formula, space group, case, functional, remark, result
h-boron nitride, -, "aluminum–nitrogen defect pair (Al_{B}–N_{B}), C1-symmetric configuration, charge +2, at the experimental lattice", RPBE, -, "interatomic distance d_N–N from the defect N, averaged over 2 adjacent N atoms 1.331 Å"
hexagonal Al3Ir, P63/mmc, "free-standing (11-20) nanofilm (thickness 0.85 nm), 4-layer slab", DFT (r2SCAN), -, density of states at the Fermi level 0.244 states/(eV atom)
amorphous SiO2 with a surface fluorine density of 4.1 nm⁻², -, "C atom (bonded to 3 H and N; one of 2 alike) of intact adsorbed HNMe2, 0.69 nm⁻² coverage", r2SCAN+rVV10, "one small patch, and a learned potential made the glass; the surface is metastable, as it has a lower form", length of the C–H bond 1.09 Å; length of the C–N bond 1.48 Å; Δz above the uppermost heavy atom of the adsorbate-free surface 0.3 Å
amorphous In-Ga oxide (In:Ga = 3:1), -, "In atom (bonded to 6 O; 3.57 Å from the defect) at interstitial H (charge -1; as H on metal; nearest metals Ga at 1.6 Å, In at 2.3 Å, In at 3.0 Å, Ga at 3.4 Å and In at 3.5 Å)", HSE06 on r2SCAN geometries, "such values missed their lab check, which had only other elements; a learned potential made the glass; usually not the lowest form at this charge; includes a lasting rearrangement of the glass", ¹¹⁵In NQCC (C_Q) 202 MHz
adatom-reconstructed clean Si(111)-2×2, -, "reaction Si3H8(g) → Si3H7* + H* (dissociative adsorption; Si3H7 goes to the Si rest atom and H to the Si adatom) at an adatom and the nearest rest atom (bare Si and bare Si), 1.54 nm² simulation cell", transition-state theory on r2SCAN+rVV10, this method missed its lab check on barriers; a lower path may exist, "decadic logarithm of the rate per available site in 1/s, from the gas phase over the barrier, at 1 Torr and 400 °C -0.8; decadic logarithm of the rate per available site in 1/s, from the gas phase over the barrier, at 1 Torr and 600 °C -0.4; decadic logarithm of the rate per available site in 1/s, from the gas phase over the barrier, at 1 Torr and 800 °C -0.1; decadic logarithm of the rate per available site in 1/s, from the gas phase over the barrier, at 1 Torr and 1000 °C 0.1; lg(k/s⁻¹), adsorbed state → TS, at 400 °C 7.5; lg(k/s⁻¹), adsorbed state → TS, at 600 °C 8.5"
monoclinic zirconium dioxide, -, "lanthanum–yttrium defect pair (La_{Zr}–Y_{Zr}), charge -1, spin 1/2, about C1 symmetry, nucleus: O with 1 O at 2.14 Å, 3 Zr at 2.21 to 2.25 Å and 1 Y at 2.48 Å, 2.14 Å from the atom with the most spin", r2SCAN on HSE06 geometries, this charge is never the stable one, ¹⁷O quadrupole coupling constant -5.80 MHz; N↑ − N↓ in the atom's Voronoi cell 0.385 electrons
(0001)-oriented α-Al2O3 with a hydroxylated surface (15.3 bridging OH sites/nm²), -, "band of the bend of CH bonded to two C (mixed with the C-C stretch of CH bonded to two C; the highest in wavenumber of 9 such; one mode per cell) at the reacting site after the step O-H* + SiPh(OMe)3 → O-SiPh(OMe)2* + MeOH, slab model with a cell area of 1.4 nm²", r2SCAN+rVV10, such values missed their lab check in r2SCAN+rVV10; the product may have lower forms, wave number (harmonic) 1515 cm^-1; harmonic frequency with H replaced by D 1377 cm^-1
polar orthorhombic (Pca21) ZrO2 with Ga on 12.5% of the cation sites and compensating vacancies on 3.12% of the O sites, -, "Zr28Ga4O62 SQS supercell, one configuration, matched to the polar phase's (001) plane at -2% biaxial strain, own lowest-energy orientation", r2SCAN+rVV10, -, "volume per cation 33.68 Å³; in-plane film stress, averaged over the two in-plane directions (tensile > 0) -0.5 GPa"
reaction Co(iPr-amd)2(g) + 2 SiH3CH3(g) → CoSi2(s) + 2 CH3CH(CH3)NCCH2(g) + 2 CH3CN(g) + 2 C2H4(g) + 7 H2(g), -, "iPr-amd: N,N'-diisopropylacetamidinate", optB88-vdW//rev-vdW-DF2, "this method missed its lab check, putting depositions too far uphill", reaction energy from total electronic energies 6.55 eV; reaction free energy at 200 °C with each gas at 1 bar -1.59 eV; reaction free energy at 300 °C with each gas at 1 bar -3.01 eV; reaction free energy at 400 °C with each gas at 1 bar -4.43 eV
bilayer of α-In2Se3-type Al2Se3 (fourfold side up) on α-In2Se3-type Al2Se3 (fourfold side down) in AbBcA AbCcA stacking, -, "site order: bottom to top, uppercase = anion", rev-vdW-DF2, not checked against measurements; sensitive to the choice of valence shells, stacking energy relative to AbBcA BcAaB 79.02 meV per unit cell; spacing of the atomic planes bounding the van der Waals gap 3.859 Å
SiF2CH3* dissociation into CH3* and SiF2* on the Si/Ti-terminated Ti5Si3(0001) surface, -, -, r2SCAN+rVV10//rev-vdW-DF2, "not checked against measurements; run without spin, with rev-vdW-DF2's change with spin added; the program warned about an electronic state", "reaction energy E_rxn, non-interacting separate adsorbates -0.29 eV"
underdense amorphous InGaZnO4 of density 5.24 g/cm³, -, "In atom (neighbours O at 2.04, 2.11, 2.16 and 2.51 Å; nearest metal Zn at 3.05 Å; 1.94 Å from the defect) with the most spin in its sphere at an O vacancy with one H 4.1 Å away (charge 0; as H on metal; the missing O was bonded to 2 In and 1 Zn; the metals nearest to the vacant site are In at 1.8 Å, In at 1.9 Å, Zn at 2.2 Å, Zn at 2.5 Å and In at 3.5 Å)", HSE06 on r2SCAN geometries, not checked against measurements; a learned potential made the glass; this method's Ga and In couplings were 30 to 70% too small in two measured radicals; the isotropic part lacks core polarization; this form is never the stable one in HSE06, ¹¹⁵In hyperfine tensor average (Axx + Ayy + Azz)/3 2823 MHz; principal hyperfine parameter Aii of ¹¹⁵In (smallest in magnitude) 2742 MHz; ¹¹⁵In hyperfine coupling tensor principal component (intermediate in magnitude) 2746 MHz; A_max(¹¹⁵In) (hyperfine principal value of largest magnitude) 2981 MHz